DFT results

At the mBEEF level, the Hf-Zr-Co-In compound Hf₃Zr₃CoIn₂ in P6̄2m, #189 shows a formation energy of -0.3 eV per atom.

At the vdW-DF-C09 level, a sheet of Zr2TaS6 in C2/m (1 layer) (remark: doubtful: it includes the strain energy of another functional's geometry) shows a formation energy of -1.5 eV per atom.